| Compound | Space group | Method | Result |
|---|---|---|---|
| hexagonal La$_2$SrGe$_6$ | P6/mmm, No. 191 | DFT (r2SCAN) | average volume per atom 24.6 Å3/atom |
| triclinic SrK$_2$F$_6$ | P$\bar{1}$, No. 2 | DFT (r2SCAN) | ΔE$_f$ -2.70 eV per atom |